First-principles data

crystal	symmetry	case	theory	remark	result
hexagonal Co5Si	P-62m	-	r2SCAN	-	density of states within about 0.2 eV of the Fermi energy 0.963 states/eV per atom; near-E_F spin polarization -68.58 %; maximum spin magnetic moment on a single atom 1.738 μB
rhombohedral BaZrPI	R3m	-	PBEsol	doubtful: the average over energy may be far from the value at the Fermi level itself, and can even change the other way	density of states within about 0.2 eV of the Fermi energy 0.445 states/eV per atom
tetragonal NbRh2Zn	I4/mmm	+3.6% shear deformation between [001] and [110]	PBEsol	-	density of states within about 0.2 eV of the Fermi energy 0.385 states/eV per atom; average Fermi velocity 5.599 10⁵ m/s; E_strain 6.392 meV/atom; shear stress 3.938 GPa
ω-titanium	-	-	PBEsol	doubtful: the average over energy may be far from the value at the Fermi level itself, and can even change the other way	density of states within about 0.2 eV of the Fermi energy 0.999 states/eV per atom
orthorhombic VFeIrNi	Pmmm	biaxial ε_∥ = +0.5%, (001) plane	r2SCAN	doubtful	density of states within about 0.2 eV of the Fermi energy 0.485 states/eV per atom; average Fermi velocity 3.685 10⁵ m/s; near-E_F spin polarization -66.80 %; maximum spin magnetic moment on a single atom 2.820 μB; E_strain 0.526 meV/atom; average in-plane stress (tensile positive) 1.509 GPa
trigonal InScPt2Ga2	P-3m1	-	PBEsol	-	density of states within about 0.2 eV of the Fermi energy 0.449 states/eV per atom
tetragonal Ti2Zr2O	P4/mmm	biaxial ε_∥ = -1.6%, (110) plane	r2SCAN	-	density of states within about 0.2 eV of the Fermi energy 1.047 states/eV per atom; E_strain 7.220 meV/atom; average in-plane stress (tensile positive) -4.104 GPa
orthorhombic Sr3PtAl2InPb2	Amm2	-	LDA	-	density of states within about 0.2 eV of the Fermi energy 0.424 states/eV per atom